{"compound": "Hf in place of one Cu atom 3.6 Å below the Cu(100) surface", "method": "rev-vdW-DF2", "remark": "this method missed its lab check on pure metals", "substitution energy of Hf for Cu relative to bulk Hf and bulk Cu [eV]": 0.22, "segregation energy relative to the equivalent site 5.4 Å below the surface (negative if this site is favored) [eV]": 0.09}
{"compound": "one Ge atom filling a single Sc vacancy 2.6 Å beneath the Al/Sc-terminated (111) facet of Al3Sc", "method": "BEEF-vdW on rescaled rev-vdW-DF2 geometries", "remark": "the same calculation in rev-vdW-DF2 missed its lab check on pure metals", "substitution energy of Ge for Sc relative to bulk Ge and bulk Sc [eV]": 2.56, "segregation energy relative to the equivalent site 4.9 Å below the surface (negative if this site is favored) [eV]": -0.46}
{"compound": "B in place of one Si atom 2.7 Å below the Si-terminated hexagonal MoSi2(10-11) surface", "method": "rev-vdW-DF2", "remark": "this method missed its lab check on pure metals", "reaction energy of B-for-Si substitution by BH3 gas, with 3/2 H2(g) and solid Si as by-products [eV]": 0.36, "segregation energy relative to the equivalent site 4.5 Å below the surface (negative if this site is favored) [eV]": 0.01}
{"compound": "P_Si in TaSi2(10-12) (Si termination, depth 4.2 Å)", "method": "rev-vdW-DF2", "remark": "this method missed its lab check on pure metals", "reaction energy of P-for-Si substitution by PH3 gas, with 3/2 H2(g) and solid Si as by-products [eV]": -0.43}
{"compound": "one molybdenum atom incorporated on the niobium sublattice of NbSi2 at 4.1 Å below the silicon-terminated (10-12) face", "method": "r2SCAN+rVV10 on rescaled rev-vdW-DF2 geometries", "remark": "the same calculation in rev-vdW-DF2 missed its lab check on pure metals", "substitution energy of Mo for Nb relative to bulk Mo and bulk Nb [eV]": 0.37}
{"compound": "Mo(100) with one Mo atom 3.0 Å below the surface replaced by Ge", "method": "RPBE on rescaled rev-vdW-DF2 geometries", "remark": "the same calculation in rev-vdW-DF2 missed its lab check on pure metals", "substitution energy of Ge for Mo relative to bulk Ge and bulk Mo [eV]": -0.01, "segregation energy relative to the equivalent site 4.6 Å below the surface (negative if this site is favored) [eV]": -0.47}
{"compound": "Rh(100) with one Rh atom 3.7 Å below the surface replaced by I", "method": "r2SCAN+rVV10 on rescaled rev-vdW-DF2 geometries", "remark": "the same calculation in rev-vdW-DF2 missed its lab check on pure metals", "substitution energy of I for Rh (I referenced to gas-phase HI minus ½ H2, Rh to solid Rh) [eV]": 2.44}
{"compound": "substitutional Hf at a lattice site 1.9 Å below the ferromagnetic Co(0001) surface", "method": "r2SCAN+rVV10 on rescaled rev-vdW-DF2 geometries", "remark": "the same calculation in rev-vdW-DF2 missed its lab check on pure metals", "Hf_Co defect formation energy (μ_Hf from solid Hf, μ_Co from ferromagnetic bulk Co) [eV]": 0.31, "segregation energy relative to the equivalent site 4.0 Å below the surface (negative if this site is favored) [eV]": -0.09}
{"compound": "one F atom filling a single Rh vacancy 4.3 Å beneath the Al/Rh-terminated (110) facet of RhAl", "method": "rev-vdW-DF2", "remark": "this method missed its lab check on pure metals", "substitution energy of F for Rh (F referenced to gas-phase HF minus ½ H2, Rh to solid Rh) [eV]": 3.03}
{"compound": "In in place of one Al atom 4.2 Å below the Al/Ni-terminated NiAl(110) surface", "method": "rev-vdW-DF2", "remark": "this method missed its lab check on pure metals", "reaction energy of In-for-Al substitution by InH3 gas, with 3/2 H2(g) and solid Al as by-products [eV]": -0.58}
{"compound": "one H atom filling a single Si vacancy 4.9 Å beneath the Ni/Si-terminated (111) facet of NiSi", "system": "axes b < a < c, H sits at the side of the vacancy, whose formation is included", "method": "BEEF-vdW on rescaled rev-vdW-DF2 geometries", "remark": "the same calculation in rev-vdW-DF2 missed its lab check on pure metals", "substitution energy (H taken from gaseous ½ H2, Si returned to solid Si) [eV]": 1.67}
{"compound": "H in place of one Ru atom 1.3 Å below the Al-terminated RuAl(100) surface", "system": "H sits at the side of the vacancy, whose formation is included", "method": "r2SCAN+rVV10 on rescaled rev-vdW-DF2 geometries", "remark": "the same calculation in rev-vdW-DF2 missed its lab check on pure metals", "substitution energy (H taken from gaseous ½ H2, Ru returned to solid Ru) [eV]": 1.61, "segregation energy relative to the equivalent site 4.3 Å below the surface (negative if this site is favored) [eV]": 0.07}